Computed values

Q: What does PBEsol on HSE06 geometries give for a Fe_Ga-Be_i pair in hexagonal GaN (charge +1, spin 2, about Cs symmetry, nucleus: Ga with 4 N at 1.88 to 2.02 Å and 1 Be at 2.27 Å, 3.6 Å from the atom with the most spin, mean of 2 alike) (remark: the isotropic part lacks core polarization)?
A: The isotropic ⁶⁹Ga hyperfine coupling a is 9.17 MHz and the axial ⁶⁹Ga hyperfine coupling b (A∥ = a + 2b) is 0.85 MHz.